First-principles data

When gaseous SnF3(OH) (name: trifluoro(hydroxo)tin) is calculated with ωB97X-D3(BJ), the vibrational zero-point energy is 0.526 eV, the lowest harmonic vibrational wavenumber is 113 cm⁻¹ and the maximum harmonic vibrational wavenumber is 3876 cm⁻¹.

We ran r2SCAN+rVV10//rev-vdW-DF2 on CH3CNCH3* dissociation into CH3NCCH2* + H* on ScSi(010) (Sc/Si termination, c < a < b setting) (remark: the same calculation in rev-vdW-DF2 missed its lab check; the program warned about an electronic state) and found that its barrier height from the adsorbed reactant to the transition state is 0.80 eV.